DFT results

Within ωB97M-V//r2SCAN+rVV10, the reaction [C6H6N]* + Ru(tmm)(CO)3 → [C6H6N]Ru(tmm)(CO)2* + CO (Ru(tmm)(CO)3 = tricarbonyl(trimethylenemethane)ruthenium) at a full inhibitor layer of aniline (bound by aniline + OH* → C6H6N* + H2O; 2.3 per nm²), less one molecule per cell, on hydroxylated m-ZrO2(-111) with 4.5 bridging OH/nm² (slab cell with a surface area of 1.33 nm²) (remark: not checked against measurements; an unconfirmed saddle) is found to have a transition-state level, with the zero of energy at the separated reactants of 0.94 eV and a barrier height measured from the adsorbed state of 2.01 eV.
Within transition-state theory on r2SCAN+rVV10, HfCl4 adsorbed on a full inhibitor layer of (dimethylamino)trimethylsilane (bound by SiMe3(NMe2) + H* → SiC3H9* + C2H7N; 3.4 per nm²), less one molecule per cell, on amorphous InGaZnO4 with 6.9 OH/nm² (slab cell with a surface area of 1.16 nm²) (remark: not checked against measurements; it binds more strongly between the inhibitors; one patch of a glass that a learned potential made; the slab has a lower form; with estimated vibrations) is found to have an Arrhenius parameter E_a of molecular desorption at 250 °C of 0.39 eV, a log10(ν_des / s⁻¹) for desorption of the intact molecule at 250 °C of 16.5, a log10 of the rate coefficient for molecular desorption in s⁻¹ at 150 °C of 11.8 and a log10 of the rate coefficient for molecular desorption in s⁻¹ at 250 °C of 12.7.
CoO(Me-amd) adsorbed on Co(0001) (Me-amd: N,N'-dimethylacetamidinate) was studied in RPBE//rev-vdW-DF2 (remark: the same calculation in rev-vdW-DF2 missed its lab check), where its formation energy with Co(s), CH4(g), NH3(g), H2O(g) and H2(g) as reference species equals 6.41 eV.
Mo(CH3)Cl3* + H* → MoCl3* + CH4* on Mo(110) was studied in harmonic transition-state theory on optB88-vdW//rev-vdW-DF2 (remark: the same calculation in rev-vdW-DF2 missed its lab check on barriers; a bond is so stretched that an adsorbate may be little more than its pieces; probably too high; only an estimate, as no saddle converged; further bonds break past the saddle), where its log10 of the forward rate coefficient in s⁻¹ per surface site at 200 °C, for unit coverages of the reactants equals 1.1, its log10 of the forward rate coefficient in s⁻¹ per surface site at 300 °C, for unit coverages of the reactants equals 3.4 and its log10 of the forward rate coefficient in s⁻¹ per surface site at 400 °C, for unit coverages of the reactants equals 5.0.
a regular Hf atom (as a self-trapping site) near the interface of amorphous HfO2 on amorphous SiO2 (1.7 Å into the amorphous HfO2 from interface 1, at a site bonded to 6 O, Fermi level at the VBM of amorphous HfO2) was studied in HISS (remark: one site in one model; not checked against measurements), where its formation energy of the 0 charge state from the as-built neutral site equals 0.00 eV, its formation energy of the -1 charge state from the as-built neutral site equals 5.77 eV and its formation energy of the -2 charge state from the as-built neutral site equals 12.07 eV.
Within HSE06 ΔSCF on r2SCAN+rVV10 geometries, an N atom (bonded to 2 C and Hf, and to Al of the surface; one of 3 alike) of intact adsorbed Hf(NEtMe)4 on bare (0001) surface of α-Al2O3 (coverage = 0.73/nm2) (remark: not checked against measurements) is found to have a N 1s core-electron binding energy (CEBE) relative to that of N with 2 C and one Hf as bonded neighbors in the free TEMAH molecule of 0.72 eV.
CHNH adsorbed on Ru(10-15) was studied in RPBE//rev-vdW-DF2 (remark: the same calculation in rev-vdW-DF2 missed its lab check), where its formation energy (gas-phase references: CH4, NH3, H2) equals 1.28 eV.
the gas-phase ion-pair formation e⁻ + Ru(EtCp)Et(CO)2 → Ru(EtCp)(CO)2⁻ + C2H5⁺ + e⁻ was studied in r2SCAN-D4//ωB97X-D3(BJ) (remark: not checked against measurements), where its 0 K thermochemical threshold energy equals 8.49 eV.
the aqueous cleavage of the Si-O bond of Si(OH)2F-OSi(OH)3 (a cluster model of SiO2) by HCl (3 further explicit waters, etchant at 1 mol/L, its parts already together, associative path) was studied in PBE0-D3(BJ)/SMD//B3LYP-D4 (remark: this method missed its lab check), where its complexation free energy at 25 °C (reactant complex minus separated reactants) equals -6.7 kJ mol⁻¹, its Gibbs energy of the addition intermediate at 25 °C measured from the isolated reactants equals 75.3 kJ mol⁻¹, its free energy of the second transition state (Si–O bond breaking) relative to the isolated reactants at 25 °C equals 84.9 kJ mol⁻¹ and its ΔG of the product complex vs. separated reactants (25 °C) equals 55.7 kJ mol⁻¹.
gaseous NbCl5(CO)⁺ (doublet, cation of: carbonylpentachloroniobium) was studied in ωB97X-D3(BJ), where its stockholder (Hirshfeld) charge on Nb equals 0.74 e, its lowest Hirshfeld partial charge on any Cl atom equals -0.01 e, its highest net charge on an individual chlorine atom from Hirshfeld population analysis equals 0.06 e, its Hirshfeld partial charge on the carbonyl (CO) ligand equals 0.16 e, its integrated spin density on the Nb atom (Hirshfeld partitioning) equals 0.01 and its minimum stockholder (Hirshfeld) spin population at an individual Cl atom equals 0.00.
An unsupported (100) film with a thickness of 1.84 nm, made of ScAl3 (Pm-3m, no. 221) (9 atomic planes, top and bottom surfaces terminated by aluminum) was studied in DFT-r2SCAN, where its N(E_F) equals 0.243 states/(eV atom).
The reaction H2O(g) → OH* + H* (dissociative adsorption) at two bonded surface atoms (bare Si and bare Si) on H-covered Si(110) surface, apart from the reacting sites (lateral cell area of 1.25 nm²) was studied in transition-state theory on RPBE//r2SCAN+rVV10 (remark: r2SCAN+rVV10 missed its lab check on barriers), where its base-10 logarithm of the rate constant (s⁻¹) at 800 °C, with the adsorbed state as the initial state equals 11.0.
The point defect Cr_Hf in ferroelectric orthorhombic HfO2 was studied in r2SCAN with HSE06 band edges (remark: a charge may not be stable; the carriers may be the host's own; a further charge may be stable; this method missed its lab check), where its lowest stable defect charge state equals -4 e.
the aqueous conversion of [Pb(HO2)(H2O)4]⁺ (roughly square pyramidal, singlet, ligand bound by 1 O, protonated at O) to [Pb(HO2)(H2O)2]⁺ (trigonal pyramidal, singlet, ligand bound by 1 O, protonated at O) (balanced by liquid water; ligand, in any protonation state: peroxide) was studied in ωB97M-V/SMD//B3LYP-D4 with no outer waters (remark: not checked against measurements), where its standard free energy change ΔG° at 25 °C equals -11.5 kJ mol⁻¹.
Within DFT-r2SCAN, an In atom (neighbours O at 2.13, 2.14, 2.15, 2.16 and 2.18 Å; nearest metal Zn at 2.92 Å; 4.47 Å from the defect) at interstitial H (charge 0; as H on metal; nearest metals Zn at 1.8 Å, In at 2.0 Å, Zn at 2.8 Å, Zn at 2.9 Å and Zn at 3.0 Å) in a-In-Zn-O (cation ratio In:Zn = 1:5) (remark: a learned potential made the glass; the structure isn't a minimum in HSE06; this form is never the stable one in HSE06) is found to have a s-orbital spin population in the atom's PAW sphere of -0.001 electrons, a p-orbital spin population in the atom's PAW sphere of 0.000 electrons and a d-orbital spin population in the atom's PAW sphere of 0.001 electrons.
Cl at the Σ11 (113)[1-10] symmetric tilt grain boundary in fcc Cu (substituting for Cu, 1.18 solute atoms per nm²) was studied in DFT-r2SCAN, where its minimum Cl-Cu distance equals 2.34 Å, its net Bader charge of the Cl solute atom equals -0.61 e and its dilation normal to the GB plane relative to the clean GB equals 0.06 Å.